Calculated properties

tetragonal W-Pt-Cu compound W4Pt5Cu (space group P4/mmm, #123) was studied in DFT-r2SCAN, where its formation energy equals -0.21 eV per atom.

triclinic C6H10Cu4I4N8S2 (space group P-1, #2) was studied in r2SCAN+rVV10, where its formation energy equals 0.00 eV per atom.

triclinic C19H18N2O (space group P-1, #2) was studied in r2SCAN+rVV10, where its formation energy equals -0.06 eV per atom.

tetragonal Fe-Ni-Rh compound Fe5NiRh2 (space group I4/mmm, #139) was studied in DFT-r2SCAN, where its formation energy equals -0.14 eV per atom.

Within DFT-r2SCAN, monoclinic CePa2Pu3N6 (cerium protactinium plutonium nitride) (space group C2/m, #12) is found to have a formation energy of -1.72 eV per atom.

orthorhombic Cu-Au-In compound Cu4Au3In (space group Pmma, #51) was studied in DFT-r2SCAN, where its formation energy equals -0.06 eV per atom.

monoclinic K3Hg2IrO6 (potassium mercury iridium oxide) (space group C2/m, #12) was studied in DFT-r2SCAN, where its formation energy equals -1.04 eV per atom.

rhombohedral TiS2 (titanium sulfide) (space group R-3m, #166) was studied in r2SCAN+rVV10, where its formation energy equals -1.50 eV per atom. In the lab, TiS2 (P-3m1) shows a formation enthalpy of -407.1 kJ/mol, or -1.4064 eV/atom (298 K).

TbPdSb (space group P63/mmc) was studied in DFT-r2SCAN, where its formation energy equals -1.15 eV per atom.

LaAuO2 (space group R-3m) was studied in DFT-r2SCAN, where its formation energy equals -2.37 eV per atom.

cubic PuRu3C (plutonium ruthenium carbide) (space group Pm-3m, #221) was studied in DFT-r2SCAN, where its formation energy equals -0.15 eV per atom.

tetragonal CoNi9Sb2 (cobalt nickel antimonide) (space group P4/mmm, #123) was studied in DFT-r2SCAN, where its formation energy equals -0.04 eV per atom.

tetragonal Cs3MgF5 (cesium magnesium fluoride) (space group I4/mcm, #140) was studied in DFT-r2SCAN, where its formation energy equals -3.19 eV per atom.

rhombohedral Cr-Ru compound Cr9Ru4 (space group R-3m, #166) was studied in DFT-r2SCAN, where its formation energy equals 0.22 eV per atom.

orthorhombic PrYbSe3 (praseodymium ytterbium selenide) (space group Cmcm, #63) was studied in r2SCAN+rVV10, where its formation energy equals -2.07 eV per atom.

VRh2Pd (space group P4/mmm) was studied in DFT-r2SCAN, where its formation energy equals -0.30 eV per atom.

orthorhombic CsCe2CuTe4 (cesium cerium copper telluride) (space group Cmcm, #63) was studied in r2SCAN+rVV10, where its formation energy equals -1.40 eV per atom.

Within DFT-r2SCAN, Cs4PdGe2O7 (space group P-1) is found to have a formation energy of -1.70 eV per atom.

Within r2SCAN+rVV10, Mn3VSe8 (space group R-3m) is found to have a formation energy of -0.71 eV per atom.

tetragonal Sc-Nb-Pd compound Sc3NbPd12 (space group P4/mmm, #123) was studied in DFT-r2SCAN, where its formation energy equals -0.78 eV per atom.

trigonal Ba3PdSn2O9 (barium palladium tin oxide) (space group P-3m1, #164) was studied in DFT-r2SCAN, where its formation energy equals -2.14 eV per atom.

Within r2SCAN+U, tetragonal LaCrO4 (lanthanum chromium oxide) (space group I41/amd, #141) is found to have a formation energy of -2.79 eV per atom.

orthorhombic Sr-Ca-Ag compound SrCa2Ag (space group Pnma, #62) was studied in DFT-r2SCAN, where its formation energy equals -0.16 eV per atom.

BaLaCoO4 (space group Cm) was studied in r2SCAN+U, where its formation energy equals -2.64 eV per atom.

Y3Au4Zn4 (space group Immm) was studied in DFT-r2SCAN, where its formation energy equals -0.67 eV per atom.

Within r2SCAN+rVV10, monoclinic Be(IO3)2 (space group C2/c, #15) is found to have a formation energy of -0.88 eV per atom.

Within DFT-r2SCAN, orthorhombic CaZnSi (calcium zinc silicide) (space group Pnma, #62) is found to have a formation energy of -0.49 eV per atom.

tetragonal Rh-Ag-Zn compound RhAgZn2 (space group P4/mmm, #123) was studied in DFT-r2SCAN, where its formation energy equals -0.28 eV per atom.

Within DFT-r2SCAN, monoclinic Cu-Au-Zn compound Cu3Au2Zn4 (space group C2/m, #12) is found to have a formation energy of -0.15 eV per atom.

Within DFT-r2SCAN, orthorhombic Rh-Pt-Ga compound RhPtGa3 (space group Immm, #71) is found to have a formation energy of -0.58 eV per atom.

tetragonal MgNi9Sb2 (magnesium nickel antimonide) (space group P4/mmm, #123) was studied in DFT-r2SCAN, where its formation energy equals -0.09 eV per atom.

Within r2SCAN+rVV10, SnIrTe4 (space group C2/m) is found to have a formation energy of -0.25 eV per atom.